Calculated properties

Formula & Symmetry & Theory & Result \\
\hline
NbSbO5 & Cc & SevenNet-l3i5 (machine-learned potential) & Voigt–Reuss–Hill shear modulus 67.11 GPa; Hill-averaged Young's modulus 168.2 GPa; Hill-averaged Poisson ratio 0.253; longitudinal sound speed in the polycrystalline material 5.989 km s⁻¹; transverse wave speed cT in a polycrystalline solid 3.443 km s⁻¹; Debye temperature from elastic constants 492.6 K \\
Hf3ZrO8 & P-4m2 & TPSS & average electron effective mass 1.02 m_e \\